Computed values

Q: What does r²SCAN+rVV10 give for monoclinic Ba3 I8 Tl2 [C2/m, no. 12]?
A: The centre of gravity of the occupied I 5p states with respect to the top of the valence band is -1.19 eV.

Q: What does r2SCAN meta-GGA give for orthorhombic ordered Cd0.75Zn0.25O [Pmn21, no. 31]?
A: The elastic tensor component C11 is 151 GPa, the elastic tensor component C12 is 111 GPa, the elastic tensor component C13 is 99.2 GPa, the elastic tensor component C22 is 152 GPa, the elastic tensor component C23 is 99.9 GPa and the elastic tensor component C33 is 131 GPa.

Q: What does r²SCAN+rVV10 give for orthorhombic Bi1 Se2 Y4 [Cmcm, no. 63]?
A: The C_abs/V of a small sphere in water (400–700 nm) is 22 μm²/μm³ and the C_abs/V of a small sphere in water (700–1350 nm) is 8.7 μm²/μm³.

Q: What does r2SCAN meta-GGA give for rhombohedral Cs2 O12 Pa1 W3 [R-3m, no. 166]?
A: The free-carrier plasma energy without interband screening is 1.82 eV, the minimum Drude plasma frequency over polarization directions is 1.70 eV, the position of the lowest plasmon resonance is 0.97 eV, the photon-energy span of the clear window above the plasmon is 2.58 eV, the solar absorptivity of the opaque material is 82 % and the visible light transmission (VLT) through a 10 nm film is 95 %.